Crystal	Space group	System	Theory	Remark	Result
BN	F-43m	C on N's site next to S on N's site, charge +1, spin 1/2, about Cs symmetry, nucleus: N with 4 B at 1.53 to 1.59 Å, 2.57 Å from the atom with the most spin, mean of 2 alike	HSE06 hybrid DFT	the sign means little, as η is near 1	¹⁴N nuclear quadrupole coupling constant 0.48 MHz; nuclear quadrupole coupling asymmetry η 1
wurtzite AlN	P63mc	Y on Al's site next to a vacancy of Al, charge -1, spin 1, about Cs symmetry, nucleus: N with 2 Al at 1.78 to 1.79 Å and 1 Y at 2.10 Å, 3.16 Å from the atom with the most spin	DD-PBE0 on HSE06 geometries	the sign means little, as η is near 1	¹⁴N nuclear quadrupole coupling constant 2.41 MHz
gallium nitride	-	Be–Mn defect pair (Be_Ga–Mn_Ga), charge -1, spin 2, about Cs symmetry, nucleus: N with 1 Be at 1.83 Å, 1 Mn at 1.92 Å and 2 Ga at 1.97 Å, 1.92 Å from the atom with the most spin	HSE06 hybrid DFT	the sign means little, as η is near 1	¹⁴N nuclear quadrupole coupling constant -1.50 MHz; nuclear quadrupole coupling asymmetry η 0.98